aqueous-phase scission of the tungsten–oxygen bond in WO2(OH)-OWO2OH (a molecular model for WO3) by the OH⁻ ion (6 further explicit waters, etchant at 1 mol/L, hydrolysis) was studied in ωB97M-V/SMD//B3LYP-D4 (remark: this method missed its lab check; the change with temperature is unreliable; the metal has fewer neighbors than in many solids, so may react far more easily than its film; the metal may hold too few waters; ωB97M-V's barriers on metals are below measured ones; forms with a further bridge, which can be much lower, were left out), where its ΔG‡(80 °C, largest rise from reactants or any earlier minimum) equals 37.0 kJ/mol and its per-bond log10 TST rate (rate in s⁻¹) for 1 M etchant at T = 80 °C equals 7.4.